With r²SCAN+rVV10, we obtain for RbLiBe2Br6 (R-3) an electron effective mass mn* (density of states) of 0.39 m₀, an effective DOS Nc (T = 300 K) of 6e+18 per cm³, an energy separation to the next conduction band of 0.28 eV, an effective hole mass of 8.8 m₀, a DOS effective mass m*_DOS (holes) of 20 m₀ and a NV (300 K) of 2.3e+21 per cm³. Calculations on NaEr(SO4)2 (P21/m, monoclinic) with r²SCAN yield an electron effective mass mn* (density of states) of 5.8 m₀, an effective DOS Nc (T = 300 K) of 3.5e+20 per cm³, an energy separation to the next conduction band of 0.00 eV, an effective hole mass of 5.0 m₀, a DOS effective mass m*_DOS (holes) of 11 m₀ and a NV (300 K) of 8.8e+20 per cm³. Calculations on Ba3Zn5In2O11 (F-43m, cubic) with r²SCAN yield an electron effective mass mn* (density of states) of 0.28 m₀, an effective DOS Nc (T = 300 K) of 3.8e+18 per cm³, an energy separation to the next conduction band of 2.12 eV, an effective hole mass of 4.3 m₀, a DOS effective mass m*_DOS (holes) of 12 m₀ and a NV (300 K) of 1.1e+21 per cm³. Calculations on wurtzite Ge0.5Si0.5 with r²SCAN yield an electron effective mass mn* (density of states) of 1.8 m₀, an effective DOS Nc (T = 300 K) of 5.9e+19 per cm³, an energy separation to the next conduction band of 0.23 eV, an effective hole mass of 0.36 m₀, a DOS effective mass m*_DOS (holes) of 0.57 m₀ and a NV (300 K) of 1.1e+19 per cm³. Calculations on C2H4N12 (P21/c, monoclinic) with r²SCAN+rVV10 yield an electron effective mass mn* (density of states) of 11 m₀, an effective DOS Nc (T = 300 K) of 8.8e+20 per cm³, an energy separation to the next conduction band of 0.00 eV, an effective hole mass of 19 m₀, a DOS effective mass m*_DOS (holes) of 22 m₀ and a NV (300 K) of 2.6e+21 per cm³. Calculations on K3Na3MnCl8 (R-3m) with r²SCAN+U+rVV10 yield an electron effective mass mn* (density of states) of 0.28 m₀, an effective DOS Nc (T = 300 K) of 3.8e+18 per cm³, an energy difference from the first conduction band to the next with the same spin of 1.55 eV, an energy separation to the opposite-spin conduction band minimum of 0.28 eV, an effective hole mass of 7.5 m₀ and a DOS effective mass m*_DOS (holes) of 9.3 m₀. Calculations on K6U5O15(AsO4)2 (P21/c, monoclinic) with r²SCAN yield an electron effective mass mn* (density of states) of 32 m₀, an effective DOS Nc (T = 300 K) of 4.5e+21 per cm³, an energy separation to the next conduction band of 0.00 eV, an effective hole mass of 5.7 m₀, a DOS effective mass m*_DOS (holes) of 5.4 m₀ and a NV (300 K) of 3.1e+20 per cm³. With r²SCAN, we obtain for Sr2EuSbO6 (R-3, rhombohedral) an electron effective mass mn* (density of states) of 4.7 m₀, an effective DOS Nc (T = 300 K) of 2.6e+20 per cm³, an energy difference from the first conduction band to the next with the same spin of 3.67 eV, an energy separation to the opposite-spin conduction band minimum of 3.43 eV, an effective hole mass of 3.4 m₀ and a DOS effective mass m*_DOS (holes) of 4.4 m₀. With r²SCAN+rVV10, we obtain for BaYCuTeS2 (Cmcm, orthorhombic) an electron effective mass mn* (density of states) of 0.90 m₀, an effective DOS Nc (T = 300 K) of 2.2e+19 per cm³, an energy separation to the next conduction band of 0.39 eV, an effective hole mass of 0.56 m₀, a DOS effective mass m*_DOS (holes) of 0.99 m₀ and a NV (300 K) of 2.5e+19 per cm³. With r²SCAN+rVV10, we obtain for K2NaAsCl6 (R-3, rhombohedral) an electron effective mass mn* (density of states) of 2.0 m₀, an effective DOS Nc (T = 300 K) of 6.8e+19 per cm³, an energy separation to the next conduction band of 0.44 eV, an effective hole mass of 4.2 m₀, a DOS effective mass m*_DOS (holes) of 9.5 m₀ and a NV (300 K) of 7.3e+20 per cm³. Calculations on C9H10N2O4S (P21, monoclinic) with r²SCAN+rVV10 yield an electron effective mass mn* (density of states) of 3.2 m₀, an effective DOS Nc (T = 300 K) of 1.4e+20 per cm³, an energy separation to the next conduction band of 0.02 eV, an effective hole mass of 2.9 m₀, a DOS effective mass m*_DOS (holes) of 6.1 m₀ and a NV (300 K) of 3.8e+20 per cm³. Calculations on Tl2InTiBr6 (P-1, triclinic) with r²SCAN+U+rVV10 yield an electron effective mass mn* (density of states) of 1.3 m₀, an effective DOS Nc (T = 300 K) of 3.9e+19 per cm³, an energy difference from the first conduction band to the next with the same spin of 0.05 eV, an energy separation to the opposite-spin conduction band minimum of 0.69 eV, an effective hole mass of 3.0 m₀ and a DOS effective mass m*_DOS (holes) of 2.4 m₀. With r²SCAN+rVV10, we obtain for IBr (Cmcm, orthorhombic) an electron effective mass mn* (density of states) of 3.2 m₀, an effective DOS Nc (T = 300 K) of 1.4e+20 per cm³, an energy separation to the next conduction band of 0.00 eV, an effective hole mass of 1.3 m₀, a DOS effective mass m*_DOS (holes) of 5.3 m₀ and a NV (300 K) of 3e+20 per cm³. Calculations on C6H8MnN8O4 (Pnnm, orthorhombic) with r²SCAN+rVV10 yield an electron effective mass mn* (density of states) of 15 m₀, an effective DOS Nc (T = 300 K) of 1.5e+21 per cm³, an energy difference from the first conduction band to the next with the same spin of 0.00 eV, a DOS effective mass m*_DOS (holes) of 20 m₀, a NV (300 K) of 2.3e+21 per cm³ and an energy separation to the next valence band of the same spin of 0.00 eV. With r²SCAN, we obtain for Ag4SF (P-1, triclinic) an electron effective mass mn* (density of states) of 0.57 m₀, an effective DOS Nc (T = 300 K) of 1.1e+19 per cm³, an energy separation to the next conduction band of 1.52 eV, an effective hole mass of 0.66 m₀, a DOS effective mass m*_DOS (holes) of 0.73 m₀ and a NV (300 K) of 1.6e+19 per cm³. Calculations on Tl2MgCrF6 (I4/mmm, tetragonal) with r²SCAN+U yield an electron effective mass mn* (density of states) of 0.38 m₀, an effective DOS Nc (T = 300 K) of 5.9e+18 per cm³, an energy difference from the first conduction band to the next with the same spin of 1.30 eV, an energy separation to the opposite-spin conduction band minimum of 0.53 eV, an effective hole mass of 10 m₀ and a DOS effective mass m*_DOS (holes) of 9.6 m₀. With r²SCAN, we obtain for Na3Cr2H9 (P-3m1, trigonal) an electron effective mass mn* (density of states) of 1.7 m₀, an effective DOS Nc (T = 300 K) of 5.4e+19 per cm³, an energy difference from the first conduction band to the next with the same spin of 0.44 eV, an effective hole mass of 39 m₀ and an energy separation to the next valence band of the same spin of 0.00 eV. With r²SCAN+rVV10, we obtain for PtS2 (R-3m, rhombohedral) an electron effective mass mn* (density of states) of 2.4 m₀, an effective DOS Nc (T = 300 K) of 9.2e+19 per cm³, an energy separation to the next conduction band of 0.55 eV, an effective hole mass of 1.4 m₀, a DOS effective mass m*_DOS (holes) of 6.3 m₀ and a NV (300 K) of 3.9e+20 per cm³. Calculations on C12H9ClN2O2Ru (P-1, triclinic) with r²SCAN+rVV10 yield an electron effective mass mn* (density of states) of 8.2 m₀, an effective DOS Nc (T = 300 K) of 5.9e+20 per cm³, an energy separation to the next conduction band of 0.00 eV, an effective hole mass of 35 m₀, a DOS effective mass m*_DOS (holes) of 13 m₀ and a NV (300 K) of 1.2e+21 per cm³. Calculations on Tl3PrY2Se6 (C2/m, monoclinic) with r²SCAN+rVV10 yield an electron effective mass mn* (density of states) of 2.8 m₀, an effective DOS Nc (T = 300 K) of 1.2e+20 per cm³, an energy separation to the next conduction band of 0.05 eV, an effective hole mass of 0.29 m₀, a DOS effective mass m*_DOS (holes) of 0.30 m₀ and a NV (300 K) of 4.2e+18 per cm³. With r²SCAN, we obtain for KAg2AsO4 (I-42m, tetragonal) an electron effective mass mn* (density of states) of 0.33 m₀, an effective DOS Nc (T = 300 K) of 4.8e+18 per cm³, an energy separation to the next conduction band of 4.53 eV, an effective hole mass of 1.2 m₀, a DOS effective mass m*_DOS (holes) of 1.3 m₀ and a NV (300 K) of 3.6e+19 per cm³. Calculations on C16H16HgN2O8S2 (P-1, triclinic) with r²SCAN+rVV10 yield an electron effective mass mn* (density of states) of 4.3 m₀, an effective DOS Nc (T = 300 K) of 2.2e+20 per cm³, an energy separation to the next conduction band of 0.09 eV, an effective hole mass of 30 m₀, a DOS effective mass m*_DOS (holes) of 12 m₀ and a NV (300 K) of 9.8e+20 per cm³. With r²SCAN+rVV10, we obtain for Tl2LaAcS4 (P2/m) an electron effective mass mn* (density of states) of 2.5 m₀, an effective DOS Nc (T = 300 K) of 9.9e+19 per cm³, an energy separation to the next conduction band of 0.03 eV, an effective hole mass of 0.44 m₀, a DOS effective mass m*_DOS (holes) of 0.45 m₀ and a NV (300 K) of 7.5e+18 per cm³. With r²SCAN+U, we obtain for CsAlVO(PO4)2·H2O (P21/c) an electron effective mass mn* (density of states) of 32 m₀, an effective DOS Nc (T = 300 K) of 4.6e+21 per cm³, an energy difference from the first conduction band to the next with the same spin of 0.00 eV, a DOS effective mass m*_DOS (holes) of 22 m₀, a NV (300 K) of 2.5e+21 per cm³ and an energy separation to the next valence band of the same spin of 0.00 eV. With r²SCAN+rVV10, we obtain for RbNp2Cl6 (P-1) an electron effective mass mn* (density of states) of 20 m₀, an effective DOS Nc (T = 300 K) of 2.2e+21 per cm³, an energy difference from the first conduction band to the next with the same spin of 0.03 eV, an effective hole mass of 13 m₀, a DOS effective mass m*_DOS (holes) of 9.1 m₀ and a NV (300 K) of 6.9e+20 per cm³. With r²SCAN+rVV10, we obtain for HgAs (R-3m) an electron effective mass mn* (density of states) of 0.61 m₀, an effective DOS Nc (T = 300 K) of 1.2e+19 per cm³, an energy separation to the next conduction band of 1.18 eV, an effective hole mass of 0.24 m₀, a DOS effective mass m*_DOS (holes) of 1.6 m₀ and a NV (300 K) of 5e+19 per cm³. Calculations on CsPbPuS3 (P21/m, monoclinic) with r²SCAN+rVV10 yield an electron effective mass mn* (density of states) of 9.5 m₀, an effective DOS Nc (T = 300 K) of 7.3e+20 per cm³, an energy difference from the first conduction band to the next with the same spin of 0.00 eV, an energy separation to the opposite-spin conduction band minimum of 0.52 eV, an effective hole mass of 1.4 m₀ and a DOS effective mass m*_DOS (holes) of 2.2 m₀. Calculations on SbNS2F6 (C2/m, monoclinic) with r²SCAN+rVV10 yield an electron effective mass mn* (density of states) of 10 m₀, an effective DOS Nc (T = 300 K) of 8.4e+20 per cm³, an energy separation to the next conduction band of 0.05 eV, an effective hole mass of 4.0 m₀, a DOS effective mass m*_DOS (holes) of 6.3 m₀ and a NV (300 K) of 4e+20 per cm³. With r²SCAN+rVV10, we obtain for Na4TbY3Te8 (R-3m, rhombohedral) an electron effective mass mn* (density of states) of 1.3 m₀, an effective DOS Nc (T = 300 K) of 3.5e+19 per cm³, an energy separation to the next conduction band of 0.00 eV, an effective hole mass of 0.53 m₀, a DOS effective mass m*_DOS (holes) of 1.1 m₀ and a NV (300 K) of 2.8e+19 per cm³. Calculations on Ba2PtH6 (Cmce, orthorhombic) with r²SCAN yield an electron effective mass mn* (density of states) of 1.1 m₀, an effective DOS Nc (T = 300 K) of 2.9e+19 per cm³, an energy separation to the next conduction band of 0.00 eV, an effective hole mass of 0.57 m₀, a DOS effective mass m*_DOS (holes) of 8.8 m₀ and a NV (300 K) of 6.6e+20 per cm³. Calculations on Rb2VI2Cl4 (I4/mmm) with r²SCAN+U+rVV10 yield an electron effective mass mn* (density of states) of 1.5 m₀, an effective DOS Nc (T = 300 K) of 4.6e+19 per cm³, an energy difference from the first conduction band to the next with the same spin of 0.06 eV, an energy separation to the opposite-spin conduction band minimum of 0.90 eV, an effective hole mass of 1.5 m₀ and a DOS effective mass m*_DOS (holes) of 1.9 m₀. Calculations on Sr14Sn3P12 (R3, rhombohedral) with r²SCAN+rVV10 yield an electron effective mass mn* (density of states) of 2.9 m₀, an effective DOS Nc (T = 300 K) of 1.3e+20 per cm³, an energy separation to the next conduction band of 0.17 eV, an effective hole mass of 4.7 m₀, a DOS effective mass m*_DOS (holes) of 9.1 m₀ and a NV (300 K) of 6.9e+20 per cm³.